Calculated properties

Calculations on Zr5C4N (#71) with LDA yield a mean density of states in a window of roughly ±0.4 eV centred on E_F of 0.182 states/eV per atom.
Calculations on the (10-10) surface of Mg5Y (R32) (4.8 Å film) with HSE06 yield a mean density of states in a window of roughly ±0.2 eV centred on E_F of 0.669 states/eV per atom.